KNaLaNbO5 (P4/nmm), Hf substituting for Nb, 1 in 4 / r²SCAN (remark: doubtful) / substitution energy E_sub: 1.4 eV